rutile TiO2, (001) film strained 50% of the way to the lattice of RhO2, space group P42/mnm
functional: r²SCAN+rVV10
remark: not checked against measurements
relative contribution of O orbitals to the VB edge: 0.98
normalised weight w_Ti at the conduction band edge: 0.97

indium(III) arsenide (InAs) (#216), Li interstitial at a (110) APB, translated along the interface relative to the ideal geometry, total charge +1
functional: DFT-r2SCAN
net atomic charge of Li from Bader analysis, lowest-energy site in the fault: 0.88 e
d_NN(Li), lowest-energy fault site: 2.614 angstrom
Bader charge on Li in the bulk-like region far from the fault: 0.88 e
nearest-neighbor distance of Li far from the fault: 2.626 angstrom

amorphous SiO2 with 4.1 OH per nm², reaction [C2H3O2]* + AlMe2(OiPr) → Me* + [C2H3O2]AlMe(OiPr) (AlMe2(OiPr) = isopropoxodimethylaluminium) at a full inhibitor layer of acetic acid (bound by AcOH + OH* → C2H3O2* + H2O; 3.4 per nm²), 1.45 nm² cell, gas at 10 Pa
functional: transition-state theory on rev-vdW-DF2//r²SCAN+rVV10
remark: not checked against measurements; an unconfirmed saddle; one patch of a glass that a learned potential made; the slab has a lower form; with estimated vibrations
base-10 logarithm of the per-site net rate in s⁻¹ at 150 °C, assuming no competing reactions: -9.1
base-10 logarithm of the per-site net rate in s⁻¹ at 250 °C, assuming no competing reactions: -8.0
base-10 logarithm of the per-site net rate in s⁻¹ at 350 °C, assuming no competing reactions: -7.3

the gas-phase dissociative electron attachment e⁻ + CoCl(OH) → Co(OH)⁻ + Cl
functional: CCSD(T)//ωB97X-D3(BJ)
remark: not checked against measurements
0 K thermochemical threshold energy: 3.32 eV

Ca2MgPd2 (Immm)
functional: DFT-r2SCAN
remark: not checked against measurements
total Fermi surface area, summed over both spins: 21.3 Å⁻²
average Fermi velocity: 7.72 ×10⁵ m/s
density of states at the Fermi level: 0.413 states/(eV atom)

Si0.5Ge0.5(100)-(2×1), with one Cl on each dimer atom, etch step (*Ge)(*Si)(*SiCl)GeCl + Cl2(g) → (*Si)(*SiCl)GeCl2 + *GeCl (Cl2 breaking the Ge-Ge back bond), at the Ge that starts bonded to Cl at 2.16, Si at 2.40, Si at 2.47 and Ge at 2.44 Å, whose 2.44 Å bond breaks, 1.22 nm² cell
functional: HSE06-D3(BJ)//r²SCAN+rVV10
remark: its k-points omit Γ, so the gap may be too wide; one random arrangement of the alloy
calculated band gap of the thin slab before the reaction step, including surface states: 1.89 eV
HOMO level of the slab before the etch step (E_vac = 0): -6.61 eV
vacuum-referenced lowest unoccupied eigenvalue of the slab prior to the step: -4.72 eV
calculated electronic gap of the thin slab model at the TS geometry, counting surface states: 0.63 eV
calculated post-reaction thin-slab bandgap (products adsorbed, surface states included): 1.94 eV

zinc(II) oxide (ZnO), Si_Zn center, charge state +2
functional: DFT-r2SCAN
remark: such values missed their lab check
O 1s binding-energy shift from the defect-free crystal in the initial-state approximation (average of 4 atoms 1.7 Å from the defect center): 1.71 eV
O 1s E_B(defective) − E_B(pristine) in the initial-state picture for an atom 3.2 Å from the defect centre: 0.84 eV

gaseous GaH(NMe2), name: (dimethylamido)hydridogallium
functional: CCSD(T)//ωB97X-D3(BJ)
remark: not checked against measurements
vertical ionization potential: 7.70 eV
first adiabatic ionization energy: 6.57 eV
electron affinity (vertical): 0.84 eV
adiabatic electron affinity (AEA): 1.33 eV
first VDE of the corresponding monoanion: 1.68 eV

orthorhombic germanium monoselenide, As_i center
functional: DFT-HSE06
remark: this charge state isn't settled
shortest As–Se bond length, q = +1: 2.46 angstrom
shortest As–Se bond length, q = -1: 2.30 angstrom

aluminum nitride (AlN), As_N center
functional: r²SCAN with HSE06 band edges
remark: a further charge may be stable; a charge may not be stable
maximum stable charge state, q_max: 6 e

polar orthorhombic (Pca21) ZrO2 with Sc on 6.25% of the cation sites and compensating vacancies on 1.56% of the O sites, (111) film at -3% biaxial strain, one quasi-random Zr30Sc2O63 cell, uniform polarization reversal with the polar and spacer layers swapping roles
functional: r²SCAN+rVV10
remark: this method missed its lab check; real films switch at far lower fields
ideal coercive field from the steepest point of the switching energy profile, forward: 12.0 MV/cm
theoretical intrinsic coercivity from the steepest slope of the polarization-reversal path, backward: 9.4 MV/cm

borophosphosilicate glass with a 3:2:14 molar ratio of boron to phosphorus to silicon (model composition Si28B6P4O75), one N2 molecule, at one cell's bottleneck, in a ring of 5 Si, 2 B and 7 O atoms, centred 1.97 Å from the nearest atom of the undisturbed glass, closest contact N to B 2.59 Å, at the transition state
functional: r²SCAN+rVV10
remark: the glass is a bond-switching model
highest harmonic normal-mode frequency of the gas species with the glass network fixed: 2480 cm^-1
2nd largest harmonic wavenumber of the guest species with the host immobilized: 280 cm^-1
3rd highest harmonic frequency from the guest-only partial Hessian: 210 cm^-1
4th largest harmonic wavenumber of the guest species with the host immobilized: 180 cm^-1
5th largest harmonic wavenumber of the guest species with the host immobilized: 140 cm^-1

hydroxylated monoclinic HfO2(-111) surface with terminal and bridging OH densities of 2.3 and 2.3 nm⁻², respectively, reaction O-MoF5* + H2O → O-MoF4(OH)* + HF (co-reactant's ligand exchange; following O-H* + MoF6 → O-MoF5* + HF; the grafted Mo is bonded to two O of the surface), A = 1.31 nm² per surface cell
functional: rev-vdW-DF2//r²SCAN+rVV10
remark: not checked against measurements; the reference surface relaxed to a lower form
pre-reaction adsorption energy, negative when bound: -1.31 eV
ΔE_rxn from the separated reactants to the separated products: 0.26 eV
E(separated products, best site found) − E(separated reactants): 0.07 eV
pre-desorption reaction energy, from separated reactants to adsorbed products: -0.41 eV
E_des (product): 0.66 eV

a-GaZnO (Ga:Zn = 5:1), O atom (bonded to 3 Ga at 1.84 to 1.94 Å) (the 2nd highest in coupling of 3 such), melt-quench model no. 1, without defects
functional: HSE06 on r²SCAN geometries
remark: such values missed their lab check; a learned potential made the glass
¹⁷O quadrupolar coupling constant C_Q: 6.30 MHz

antipolar orthorhombic (Pbca) ZrO2 with Al on 6.25% of the cation sites, Y on 6.25% of the cation sites and compensating vacancies on 3.12% of the O sites, stress-free, one quasi-random Zr28Al2Y2O62 cell
functional: r²SCAN+rVV10
CN_eff(O): 3.3
mean bond length of oxygen atoms: 2.126 angstrom

SiF2 adsorbed on the clean RuAl(110) surface, molecular adsorption, coverage 1.00 nm⁻²
functional: r²SCAN+rVV10
remark: this method missed its lab check
adsorption energy, defined as E(adsorbate/surface) − E(surface) − E(free adsorbate): -3.46 eV